Computed values

compound	space group	system	functional	remark	result	lab value
PbSe	Cmcm	at p = 4 GPa	HSE06@PBE	-	calculated band gap 0.97 eV	PbSe (Fm-3m) at ambient pressure: band gap = 0.28 eV (300 K, direct)
ordered Cd0.25Zn0.75O	Cm	uniaxially strained by -1% along [100]	PBE	-	hole effective mass mh* harmonically averaged over directions 0.241 m0; strain energy per atom 0.421 meV per atom; applied uniaxial stress (σ > 0 for tension) -0.925 GPa	-
hexagonal graphite (C)	-	biaxial ε∥ = +1%, (0001) plane	GFN1-xTB (tight binding)	-	strain energy per atom 7.783 meV per atom; direction-averaged in-plane stress σip (positive for tension) 14.24 GPa	-
Zr3GeO8	Cm	-	PBEsol	doubtful	hole effective mass mh* harmonically averaged over directions 8.403 m0	-
GeTe	-	sheet	LDA	doubtful	me* 0.10 m0	-
Y2O3	R3m	-	r2SCAN	-	ρ_calc 4.939 g/cc; nearest-neighbor distance averaged over all atoms 2.209 Å; unit-cell edge length a 3.691 Å; lattice parameter c 19.30 Å; d_avg (Y site to first-shell neighbours) 2.277 Å	Y2O3 (cubic, Ia-3): density = 5.033 g/cm³
ordered ZrSe0.5Te1.5	P3m1	+1% biaxial strain in (0001), no Poisson relaxation	rev-vdW-DF2	-	strain energy per atom 2.100 meV per atom; direction-averaged in-plane stress σip (positive for tension) 1.157 GPa	-
Bi2CoNiO6	P4mm	-	BLYP	doubtful: it includes the strain energy of another functional's geometry	E_f -0.90 eV per atom	-